PET-MAD run on Hf2Zr2O (hafnium zirconium oxide) (space group P4/mmm, No. 123), temperature: 1200 finished: thermal expansion anisotropy (α_max − α_min along the cell axes) from 300 K to 1200 K in MD with a universal potential = 7.6 ppm/°C
PET-MAD run on intermetallic ZrPt (space group Cmcm, No. 63), temperature: 1200 finished: thermal expansion anisotropy (α_max − α_min along the cell axes) from 300 K to 1200 K in MD with a universal potential = 11.6 ppm/°C
PET-MAD run on intermetallic RbAg3Al2 (space group Cmcm, No. 63), temperature: 1200 finished: thermal expansion anisotropy (α_max − α_min along the cell axes) from 300 K to 1200 K in MD with a universal potential = 21.0 ppm/°C
PET-MAD run on YPd2Si2 (yttrium palladium silicide) (space group I4/mmm, No. 139), temperature: 1200 finished: thermal expansion anisotropy (α_max − α_min along the cell axes) from 300 K to 1200 K in MD with a universal potential = 23.8 ppm/°C